First-principles data

compound; case; theory; remark; C_Q (e²qQ/h) of ¹⁷O [MHz]
low-density a-InGaZnO4 (ρ = 5.24 g/cm³); "O atom (bonded to 2 In, 1 Ga and 1 Zn; 3.39 Å from the defect) at an O vacancy holding one H (charge -1; as H on metal; the missing O was bonded to 1 In, 1 Ga and 1 Zn; nearest metals Zn at 1.6 Å, Ga at 2.1 Å, In at 2.7 Å, In at 3.6 Å and In at 3.7 Å)"; HSE06 on r2SCAN geometries; "such values missed their lab check; a learned potential made the glass; metals trap two of the electrons, and in HSE06 such forms are almost never as stable as charge +1; includes a lasting rearrangement of the glass"; 2.33